Calculated properties

| crystal | functional | remark | result |
|---|---|---|---|
| O-site vacancy in amorphous quaternary In–Ga–Zn–O, In:Ga:Zn = 3:1:1 | r2SCAN + transition-state theory | a learned potential made the glass; not checked against measurements | standard deviation over samples of the activation energy of the defect's diffusivity (charge +2, 100 to 400 °C) 0.19 eV |
| an O vacancy in amorphous In-Ga-Zn oxide (In:Ga:Zn = 2:1:2) | r2SCAN + transition-state theory | a learned potential made the glass; not checked against measurements | standard deviation over samples of the activation energy of the defect's diffusivity (charge +2, 100 to 400 °C) 0.11 eV |
| H at an interstitial site in amorphous InGaZnO₄ formed by cooling at 3 K/ps | DD-PBE0 + transition-state theory with r2SCAN prefactors | a learned potential made the glass; the activation energy is too high, to judge by measurements | standard deviation over samples of the activation energy of the defect's diffusivity (charge +1, 100 to 400 °C) 0.14 eV |